Computed values

When a surface O atom (bonded to 3 Hf, and to Hf of the adsorbate; 1.1 Å below the adsorbate-free surface's top heavy atom) beside intact adsorbed Hf(NMe2)4 on hydroxylated monoclinic HfO2(-111), with 2.3 terminal OH and 2.3 bridging OH per nm² (coverage 0.76 per nm²) is calculated with r2SCAN on r2SCAN+rVV10 geometries (remark: at best metastable, as a reacted form is lower), the ground-state Bader charge of O is -1.36 e and the QTAIM charge of O in the presence of the core hole, including the hole's charge is -0.83 e.
When a surface O atom (bonded to 3 Al, and to Hf of the adsorbate; level with the adsorbate-free surface's top heavy atom; one of 3 alike) beside intact adsorbed Hf(NEtMe)4 on pristine (0001) facet of α-phase Al2O3 (θ = 0.73 nm⁻²) is calculated with r2SCAN on r2SCAN+rVV10 geometries, the ground-state Bader charge of O is -1.62 e, the QTAIM charge of O in the presence of the core hole, including the hole's charge is -0.94 e and the spread of the O 1s initial-state shifts across like atoms (highest minus lowest) is 0.08 eV.